Simulation summary

Q: What does r2SCAN+rVV10 give for a (110) slab of Ag$_{2}$HgSnTeSe$_{3}$ (#8) (terminated by half a layer of Hg, with Te beneath and, on the other side, terminated by half a layer of Hg, with Se beneath)?
A: The mean surface energy is 0.36 J/m² and the mean tensile surface stress averaged over directions is 0.2 N/m.

Q: What does DFT (r2SCAN) give for N on O's site next to interstitial H in α-quartz SiO2 (P3221)?
A: The binding energy (positive if they attract) (N_O(0) + H_i(+1) → N_O–H_i(+1)) is 1.22 eV and the binding energy (positive if they attract) (N_O(-1) + H_i(+1) → N_O–H_i(0)) is 3.67 eV.

Task: estimate the r2SCAN with HSE06 band edges result for Cr$_\text{Ga}$ in CuPt-ordered InGaP$_{2}$.
Answer: zero phonon line (hole capture at charge -1) 0.87 eV, relaxation energy (hole capture at charge -1) 0.12 eV, mean phonon energy (hole capture at charge -1) 28 meV, lower bound on the Huang Rhys factor (hole capture at charge -1) 4.2, classical barrier to nonradiative capture (hole capture at charge -1) 1.19 eV and emission peak if radiative (hole capture at charge -1) 0.75 eV

Task: estimate the r2SCAN with HSE06 band edges result for Al$_\text{Si}$ in dimagnesium silicide (Mg$_{2}$Si) (#225).
Answer: transition level above valence band (0/-1) 0.11 eV and transition level below conduction band (0/-1) 0.45 eV

Q: What does DFT (r2SCAN) give for a (11$\bar{2}$0) slab of 10H-carborundum (#156) (SiC-terminated, with SiC beneath)?
A: The surface energy is 3.07 J/m2.
In experiments on SiC (hexagonal, P63mc), the mean surface energy is 3 J/m².

Task: estimate the r2SCAN with HSE06 band edges result for Cl$_\text{O}$ in Ca$_{6}$SnO$_{8}$ (#225) (crystallographic site 24e, x/a = 0.22, y/b = 0, z/c = 0) (remark: further charges may be stable).
Answer: emission width at 300 K (hole capture at charge -1) 0.66 eV

Q: What does DFT (r2SCAN) give for the (101) surface of ErCoGa5 (P4/mmm) (ending in Er over Ga and, on the other side, ending in Ga over Ga and CoGa)?
A: The mean surface energy is 1.40 J/m² and the mean tensile surface stress averaged over directions is 1.9 N/m.

Q: What does hybrid DFT (HSE06) give for a (10$\bar{1}$) slab of diselenium pentoxide (Se$_{2}$O$_{5}$) (#14) (terminated by half a layer of O, with O, O, SeO, half a layer of O and Se beneath, from the bulk band edges)?
A: The ionization potential is 9.50 eV.

Task: estimate the r2SCAN+rVV10 result for neutral v$_\text{Ga}$ in Cs$_{6}$GaSb$_{3}$ (#11) (Ga-rich conditions) (remark: ends as Sb on Ga's site beside a vacancy of Sb).
Answer: formation energy 1.89 eV

Q: What does DFT (r2SCAN) give for a (101) slab of LaCu$_{2}$Si$_{2}$ (#139) (terminated by half a layer of La, with Cu beneath)?
A: The work function is 2.51 eV.

Q: What does r2SCAN+rVV10 with HSE06 band edges give for Li$_\text{Zn}$ in sphalerite zinc telluride (at the chemical potential limit most favorable to the defect)?
A: The formation energy with Fermi level at valence band top (charge 0) is 0.91 eV and the formation energy with Fermi level at valence band top (charge -1) is 0.98 eV.

Q: What does r2SCAN+rVV10 on a learned potential's paths give for vacancy-mediated tellurium self-diffusion in Ti$_{3}$Te$_{4}$ (#12) (path: the easiest that leads in all three directions)?
A: The migration barrier in all three directions is 2.10 eV.

Task: estimate the r2SCAN+rVV10 with HSE06 band edges result for Te$_\text{Cd}$ in HgCdTe$_{2}$ (#156) (remark: further charges may be stable).
Answer: unpaired electrons (charge +1) 1 and unpaired electrons (charge 0) 0.00

Q: What does r2SCAN with HSE06 band edges give for N on Ge's site in γ-Ge3N4 (Fd-3m) (site 8a at 0.12 0.12 0.12) (remark: further charges may be stable)?
A: The zero phonon line (hole capture at charge -1) is 1.78 eV, the relaxation energy (hole capture at charge -1) is 0.39 eV, the mean phonon energy (hole capture at charge -1) is 81 meV, the classical barrier to nonradiative capture (hole capture at charge -1) is 1.26 eV, the emission peak if radiative (hole capture at charge -1) is 1.40 eV and the emission width at 300 K (hole capture at charge -1) is 0.44 eV.

Q: What does r2SCAN+rVV10 with HSE06 band edges give for Bi on P's site in Ca6Bi2AsP (P21/c)?
A: The transition level above valence band (+1/0) is 0.18 eV and the transition level below conduction band (+1/0) is 1.19 eV.

Q: What does DFT (r2SCAN) give for a (100) slab of Ca$_{3}$Ga$_{2}$P$_{4}$ (#15) (terminated by half a layer of Ca, with P beneath)?
A: The surface energy is 0.73 J/m2.

Q: What does DFT (r2SCAN) give for a (100) slab of CsCl-type RhIn (#221) (terminated by half a layer of In, with Rh beneath)?
A: The work function is 4.07 eV.

Task: estimate the r2SCAN with HSE06 band edges result for O$_\text{i}$ in Sn$_{7}$GeO$_{16}$ (#71) (at the chemical potential limit most favorable to the defect) (remark: further charges may be stable).
Answer: formation energy with Fermi level in mid gap 3.48 eV

Q: What does hybrid DFT (HSE06) give for the Zr$_\text{In}$-Ge$_\text{In}$ associate in bixbyite diindium trioxide (remark: shallow levels aren't counted)?
A: The only stable charge is 2 e.

Task: estimate the r2SCAN with HSE06 band edges result for v$_\text{S}$ in MgZnSeS (#160) (at the chemical potential limit most favorable to the defect) (remark: further charges may be stable).
Answer: formation energy with Fermi level in mid gap 2.22 eV

Task: estimate the hybrid DFT (HSE06) result for a (100) slab of PdSiSe$_{3}$ (#12) (Se-terminated, with Se and Pd beneath, from the bulk band edges).
Answer: electron affinity 4.30 eV

Q: What does r2SCAN+rVV10 give for InSb2Se4Br (C2/m)?
A: The nearest neighbours (Sb–Se) is 2.62 Å, the nearest neighbours (In–Se) is 2.66 Å and the nearest neighbours (In–Br) is 2.85 Å.

Q: What does hybrid DFT (HSE06) give for Dy$_\text{Ba}$ in Ba$_{4}$Nb$_{2}$TeO$_{12}$ (#160) (site 3a: 0 0 0) (remark: 4f levels left out)?
A: The transition level above valence band (+1/-1) is 2.61 eV and the transition level below conduction band (+1/-1) is 1.82 eV.

Task: estimate the DFT (r2SCAN) result for a (20$\bar{1}$) slab of KCr$_{5}$S$_{8}$ (#12) (terminated by half a layer of K, with CrS beneath, from the bulk band edges).
Answer: electron affinity 3.35 eV

Task: estimate the DFT (r2SCAN) result for a (10$\bar{1}$0) slab of PbTaS$_{2}$ (#194) (Ta-terminated, with Pb$_{2}$S$_{4}$ beneath).
Answer: work function 4.11 eV

Q: What does DFT (r2SCAN) give for a (101) slab of SrRu$_{2}$Zn$_{2}$B (#123) (RuB-terminated, with Zn beneath)?
A: The work function is 4.40 eV.

Q: What does DFT (r2SCAN) give for a disordered solid solution of Fe$_{x}$Zr$_{1-x}$Pt$_{3}$ (x = 0.25) (#221)?
A: The mean nearest neighbour distances (Fe–Pt) is 2.80 Å and the mean nearest neighbour distances (Zr–Pt) is 2.83 Å.

Q: What does r2SCAN+rVV10 give for the (103) surface of Sb4Se3S3 (P21/m) (ending in Se over S (out of SbS2), SbSe, 2 Sb, SbS (out of SbS2) and Se)?
A: The tensile surface stress averaged over directions is 0.1 N/m.

Q: What does hybrid DFT (HSE06) give for a random alloy of La0.5Y0.5NbO4 (C2/c)?
A: The gaps to the conduction edge at other points (near k = (0.11, 0.01, 0.38)) is 5.32 eV, the gaps to the conduction edge at other points (near k = (0.01, 0, 0.31)) is 5.41 eV and the gaps to the conduction edge at other points (near k = (0.8, 0, −0.34)) is 5.52 eV.

Q: What does r2SCAN+rVV10 with HSE06 band edges give for B$_\text{Ge}$ in La$_{2}$GeI$_{2}$ (#166) (at the chemical potential limit most favorable to the defect)?
A: The formation energy with Fermi level at valence band top (charge 0) is 2.34 eV and the formation energy with Fermi level at valence band top (charge -1) is 2.99 eV.

Task: estimate the r2SCAN+rVV10 result for the (0001) surface of BaMg2Sb2 (P-3m1) (ending in half a plane of Ba over Sb) (remark: The ionisation energy lies outside the usual range, so it may be wrong).
Answer: outer atoms move out from slab middle (Ba) -0.46 Å

Q: What does DFT (r2SCAN) give for a (11$\bar{2}$0) slab of Ti$_{3}$S$_{4}$ (#176) (terminated by half a layer of S, with Ti beneath)?
A: The outer atoms move out from slab middle (S) is 0.09 Å.